DFT results

Q: What does DFT (r2SCAN) give for a Bi3Pd(211) slab in Im-3?
A: The surface energy is 0.54 J/m2.

Task: estimate the DFT (r2SCAN) result for a WCuBa2O6(101) slab in I4/mmm.
Answer: surface energy 0.87 J/m2

Task: estimate the DFT (r2SCAN) result for a Ta5HfC6(10-1) slab in C2/m.
Answer: surface energy 1.77 J/m2

Q: What does DFT (r2SCAN) give for a vanadium dioxide(010) slab in C2?
A: The surface energy is 0.83 J/m2.

Task: estimate the DFT (r2SCAN) result for the (101) surface of PrNiGe3 in Cmmm (no spin).
Answer: surface energy 1.21 J/m2

Task: estimate the r2SCAN+rVV10 result for an AgLuS2(101) slab in I4_1/amd.
Answer: surface energy 0.64 J/m2

Q: What does r2SCAN+rVV10 give for a WIn7Ag8Te8Se8(010) slab in C2?
A: The surface energy is 0.47 J/m2.

Q: What does DFT (r2SCAN) give for the (100) surface of Ti4Ni2O in Fd-3m?
A: The surface energy is 2.43 J/m2.